DFT results

1. interface between La and Si(110): DFT-r2SCAN specific interfacial energy -1.72 J/m²
2. hexagonal LaCu2(0001) deposited on cubic CeO2(111): r2SCAN+rVV10 shortest interatomic distance across the interface 2.24 angstrom, interface dipole barrier -1.71 eV